Simulation summary

Compound, Symmetry, Case, Functional, Remark, Result
alpha-aluminium oxide, "R3̄c, No. 167", "defect pair of an yttrium-for-aluminum substitution and a fluorine-for-oxygen substitution (YAl–FO), net charge -1 e", DFT (r2SCAN), such values missed their lab check, "initial-state O 1s binding-energy shift from the perfect crystal (one atom 3.1 Å from the defect's centre, the 2nd highest in value of 3 sorts there) -0.48 eV; initial-state O 1s binding-energy shift from the perfect crystal (one atom 3.1 Å from the defect's centre, the highest in value of 3 sorts there) -0.31 eV; initial-state O 1s binding-energy shift from the perfect crystal (one atom 3.2 Å from the defect's centre, the lower in value of 2 sorts there) -0.92 eV; initial-state O 1s binding-energy shift from the perfect crystal (one atom 3.2 Å from the defect's centre, the higher in value of 2 sorts there) -0.49 eV; initial-state O 1s binding-energy shift from the perfect crystal (one atom 3.4 Å from the defect's centre) -0.74 eV"
monoclinic hafnium dioxide, "P2₁/c, No. 14", "defect pair of a tungsten-for-hafnium substitution and a scandium-for-hafnium substitution (WHf–ScHf), net charge +1 e", DFT (r2SCAN), such values missed their lab check, "initial-state O 1s binding-energy shift from the perfect crystal (one atom 3.0 Å from the defect's centre, the lower in value of 2 sorts there) 0.08 eV; initial-state O 1s binding-energy shift from the perfect crystal (one atom 3.0 Å from the defect's centre, the higher in value of 2 sorts there) 0.78 eV; initial-state O 1s binding-energy shift from the perfect crystal (one atom 3.3 Å from the defect's centre) 0.87 eV; initial-state O 1s binding-energy shift from the perfect crystal (one atom 3.4 Å from the defect's centre) -0.05 eV; initial-state O 1s binding-energy shift from the perfect crystal (one atom 3.8 Å from the defect's centre, the lower in value of 2 sorts there) -0.06 eV; initial-state O 1s binding-energy shift from the perfect crystal (one atom 3.8 Å from the defect's centre, the higher in value of 2 sorts there) 0.64 eV"
HfZrO4, Pc, "Al on Hf's site next to Ga on Hf's site, polar orthorhombic phase, Hf and Zr in alternate (001) planes, charge -2", DFT (r2SCAN), such values missed their lab check, "initial-state O 1s binding-energy shift from the perfect crystal (one atom 1.0 Å from the defect's centre) -0.46 eV; initial-state O 1s binding-energy shift from the perfect crystal (one atom 1.7 Å from the defect's centre) -1.13 eV; initial-state O 1s binding-energy shift from the perfect crystal (one atom 2.4 Å from the defect's centre, the lower in value of 2 sorts there) -0.53 eV; initial-state O 1s binding-energy shift from the perfect crystal (one atom 2.4 Å from the defect's centre, the higher in value of 2 sorts there) -0.36 eV; initial-state O 1s binding-energy shift from the perfect crystal (one atom 2.8 Å from the defect's centre) -0.45 eV; initial-state O 1s binding-energy shift from the perfect crystal (one atom 2.9 Å from the defect's centre, the 3rd highest in value of 3 sorts there) -0.53 eV"
HfSiO₄ (hafnium orthosilicate), "I4₁/amd, No. 141", "defect pair of an aluminum-for-silicon substitution and an aluminum-for-silicon substitution (AlSi–AlSi), net charge 0 e", DFT (r2SCAN), such values missed their lab check, "initial-state O 1s binding-energy shift from the perfect crystal (one atom 3.4 Å from the defect's centre, the higher in value of 2 sorts there) -0.19 eV; initial-state O 1s binding-energy shift from the perfect crystal (one atom 4.1 Å from the defect's centre) -0.17 eV; initial-state O 1s binding-energy shift from the perfect crystal (one atom 4.2 Å from the defect's centre) -0.07 eV"
cubic scandium(III) oxide, -, "defect pair of a scandium vacancy and a zirconium-for-scandium substitution (VSc–ZrSc), -2 charge state, at the Sc site coordinated by 6 O (2.12 Å) and the one coordinated by 6 O (2.08–2.16 Å)", DFT (r2SCAN), such values missed their lab check, "initial-state O 1s binding-energy shift from the perfect crystal (one atom 1.5 Å from the defect's centre) -0.60 eV; initial-state O 1s binding-energy shift from the perfect crystal (one atom 1.6 Å from the defect's centre) -0.71 eV; initial-state O 1s binding-energy shift from the perfect crystal (one atom 2.7 Å from the defect's centre) -1.09 eV; initial-state O 1s binding-energy shift from the perfect crystal (one atom 2.8 Å from the defect's centre, the lower in value of 2 sorts there) -0.25 eV; initial-state O 1s binding-energy shift from the perfect crystal (one atom 2.8 Å from the defect's centre, the higher in value of 2 sorts there) -0.16 eV; initial-state O 1s binding-energy shift from the perfect crystal (one atom 3.0 Å from the defect's centre) -1.10 eV"
β-gallia, "C2/m, No. 12", "defect pair of an interstitial hydrogen atom and a tin-for-gallium substitution (Hᵢ–Sn_{Ga}), q = 0, 6-fold coordinated Ga site, host Ga–O bond lengths 1.94–2.07 Å", DFT (r2SCAN), such values missed their lab check, initial-state O 1s binding-energy shift from the perfect crystal (mean over 2 atoms 3.5 Å from the defect's centre) -0.24 eV
bixbyite indium sesquioxide, "Ia3̄, No. 206", "defect pair of a tungsten-for-indium substitution and a carbon-for-oxygen substitution (WIn–CO), q = +1, 6-fold coordinated In site, host In–O bond lengths 2.13–2.23 Å", DFT (r2SCAN), such values missed their lab check, initial-state O 1s binding-energy shift from the perfect crystal (one atom 3.6 Å from the defect's centre) 0.27 eV; initial-state O 1s binding-energy shift from the perfect crystal (mean over 3 atoms 3.7 Å from the defect's centre) 0.24 eV; initial-state O 1s binding-energy shift from the perfect crystal (one atom 3.8 Å from the defect's centre) 0.08 eV; initial-state O 1s binding-energy shift from the perfect crystal (one atom 4.8 Å from the defect's centre) 0.48 eV